interstitial O in amorphous InGaZnO4, at a site where it rests at charge 0 as a peroxide ion, with O bonded to Ga at 1.91 Å, In at 2.63 Å, and O bonded to In at 2.17 Å, In at 2.24 Å / HSE06 (remark: a learned potential made the glass; not checked against measurements, and a related check on crystals missed; a single hole may be bound too weakly; one site in one model; includes a lasting rearrangement of the glass; a lower form of another sort isn't counted) / defect correlation energy U_eff: -1.18 eV
one Si atom replacing C in the vicinity of the SiO2/4H-SiC(11-20) interface, 0.3 Å into the 4H-SiC from interface 2, at a site bonded to 1 O + 3 Si / r2SCAN (remark: one site in one model; includes a wider rearrangement of the stack; its depth differs with its charge; the same calculation in HSE06 missed its lab check) / effective correlation energy U_eff at charge state +1: 0.29 eV / effective correlation energy U_eff at charge state 0: 2.48 eV / effective correlation energy U_eff at charge state -1: -1.05 eV
interstitial H near the SiO2/Si(111) interface, 9.0 Å into the Si from interface 2, bonded to 2 Si at charge +1, bonded to 1 Si at charge -1 / HISS (remark: one site in one model; the same calculation in HSE06 missed its lab check) / effective correlation energy U_eff at charge state 0: -0.33 eV
near-interfacial O_i defect in an a-SiO2/a-InGaZnO4 stack, 6.2 Å into the amorphous InGaZnO4 from interface 2, bonded to 1 In + 1 O + 1 Zn at charge +2, bonded to 2 Ga + 1 In + 1 Zn at charge -2 / TASK (remark: one site in one model; the defect moves or rebonds away from this site; the same calculation in HSE06 missed its lab check) / effective correlation energy U_eff at charge state 0: 0.87 eV